Calculated properties

Q: What does PBE give for antiperovskite SnSr3O (No. 221) (-3% strain applied along the [110] axis)?
A: The E_strain is 7.119 meV/atom and the tension-positive uniaxial stress is -2.791 GPa.

Q: What does PW91 give for WTiCN (No. 160) (same cell size and shape as TiNbCN)?
A: The density of states within about 0.2 eV of the Fermi energy is 0.356 states/eV per atom and the average vF is 5.780 10⁵ m/s.